Calculated properties

At the PBEsol level, SrBaK2I6 [R3] ((0001)-plane biaxial strain: -1.5%) (remark: without LO-TO splitting) shows an ω_max(Γ) of 123 cm^-1.
According to PET-OMat-S (machine-learned potential), Ti2TaZrGe2 [P4mm] has a volume per atom of 17 A^3/atom.